ordered Mg₁.₅Zn₁.₅BN₃ (I4mm, tetragonal) by DFT (r2SCAN) → volume 10 Å³/atom
Hf2Mo3Si4 (P21/c), (010) surface, 10.0 Å film by hybrid DFT (HSE06) (remark: doubtful: it includes the strain energy of another functional's geometry) → surface energy per unit area 2.4 J/m^2
Ba₂CuGe₃ (Fmmm, orthorhombic), neutral barium-site vacancy (VBa) (next to 4 Cu and 8 Ge), supercell of 24 atoms by DFT (r2SCAN) → density of states within about 0.4 eV of the Fermi energy 0.392 states/eV per atom
Fe₃Co₂Ni₂ (R3m, rhombohedral), (11-20) surface, 6.2 Å thin film by PET-OMat-S (machine-learned potential) → surface energy per unit area 2.4 J/m^2
Zn₂Si₃O₈ (C2/m, monoclinic), neutral interstitial silicon (Siᵢ), supercell of 39 atoms by hybrid DFT (HSE06) → theoretical width of the largest electronic gap close to EF 2.806 eV, theoretical highest occupied to lowest unoccupied eigenvalue gap 2.806 eV
Nb₆CN₂ (P-31m, trigonal), (10-10) surface, 13.8 Å thin film by DFT (r2SCAN) → surface energy per unit area 2.8 J/m^2
Ag₂InBS₄ (I-4, tetragonal) by hybrid DFT (HSE06) → enthalpy of formation -0.4 eV per atom
Ru₄FeGa₅ (P4/mmm, tetragonal), (110) surface, 6.3 Å thin film by hybrid DFT (HSE06) → theoretical VBM–CBM gap 0.0 eV
ordered Ga₁.₅Al₁.₅N₂As (P3m1, trigonal) by hybrid DFT (HSE06) → density of states within about 0.4 eV of the Fermi energy 0.070 states/eV per atom
YbCuBi (P6₃mc, hexagonal), (10-10) surface, 15.9 Å thin film by DFT (r2SCAN) → vacuum work function 4.0 eV
Ni₄Cu₅ (I4/mmm, tetragonal), (110) surface, 10.5 Å thin film by DFT (PBEsol) → vacuum work function 5.0 eV
ordered AlZrTe₀.₂₅Se₀.₇₅ (I4mm, tetragonal) by DFT (r2SCAN) → enthalpy of formation -0.4 eV per atom
GeBi₄Te₇ (P-3m1, trigonal) by r²SCAN+rVV10 → unit cell dimension a 4.367 angstrom, c 24.27 angstrom; vs lab value: a = 4.36 Å (GeSb4Te7 type, trigonal)
Nb8V2Mo (C2/m), (100) surface, 15.1 Å film by r²SCAN+D3(BJ) → density of states within about 0.2 eV of the Fermi energy 1.264 states/eV per atom
AgCu₂Zn₃ (P4/mmm, tetragonal) by hybrid DFT (HSE06) → density of states within about 0.2 eV of the Fermi energy 0.197 states/eV per atom
Mn₂NiO₈, technetium incorporated on the manganese sublattice (TcMn) in a sheet, on 1 of 6 sublattice sites by DFT (r2SCAN) → total magnetization of the cell 6 Bohr magnetons, maximum local spin moment 1.540 Bohr magnetons
TiSTe (P2/m), Se substituting for Te, 1 in 8 by MACE-MPA-0 (machine-learned potential) (remark: doubtful: it includes the strain energy of another functional's geometry) → ΔE_sub -0.7 eV
FeRhPd (P4/nmm, tetragonal) by HSE12 → density of states within about 0.2 eV of the Fermi energy 0.400 states/eV per atom, spin polarisation near the Fermi level -42.54 %, maximum local spin moment 3.666 Bohr magnetons
strontium fluorotitanate (SrTiF₆) (Fm-3m, cubic) by PET-MAD-S 1.6 (machine-learned potential) → modulus of rigidity (Hill average) 16.95 GPa, Hill-averaged Young's modulus 46.25 GPa, C11 143.2 GPa, C12 13.55 GPa, C44 3.62 GPa, Poisson's ratio (Hill) 0.364
Rb2Pt3S4 (Fmmm), O substituting for S, 1 in 16 by vdW-DF2 (remark: doubtful: it includes the strain energy of another functional's geometry) → ΔE_sub 0.0 eV
sodium lanthanum titanate (NaLaTi₂O₆) (R3, rhombohedral), neutral titanium-site vacancy (VTi) (site 1 of 2), 40-atom simulation cell, with respect to the elemental phases by DFT (r2SCAN) → formation enthalpy 16.1 eV
Ag₃Cu₂Al₃ (P3m1, trigonal), neutral antisite aluminum on the copper sublattice (AlCu) (next to 3 Al and 9 Cu), supercell of 32 atoms by r²SCAN+D3(BJ) → density of states within about 0.4 eV of the Fermi energy 0.299 states/eV per atom
Cu₂HgSiSe₂Te₂ (Fmm2, orthorhombic), (110) surface, 8.9 Å thin film by DFT (PBEsol) → vacuum work function 5.1 eV
TaRu₂Ge (I4/mmm, tetragonal) by DFT (PBEsol) (remark: without LO-TO splitting) → maximum zone-center phonon frequency (no LO-TO splitting) 225 cm⁻¹